Simulation summary

native copper oxide, modeled as Cu2O(100) with 5.6 bridging OH groups per nm², versus amorphous SiO2 with 4.1 OH groups per nm², initial uptake of HfCl4 after the inhibitor butylphosphonic acid (100 Pa; a layer with a one-molecule gap in each cell wherever it stays), gas-phase precursor at a pressure of 10 Pa; transition-state theory on r²SCAN+rVV10 (no better than guessing on published processes) (remark: this method missed its lab check on sticking probabilities; first steps on ideal surfaces, not a film's selectivity; one patch of a glass that a learned potential made; the slab has a lower form; this approach missed its lab check on selectivity; uptake on SiO2 may be too high; uptake on oxidised Cu is rough); log10 of the uptake rate on oxidised Cu over that on SiO2 at 150 °C -11.4; log10 of the uptake rate on oxidised Cu over that on SiO2 at 250 °C -10.0; log10 of the uptake rate on oxidised Cu over that on SiO2 at 350 °C -9.0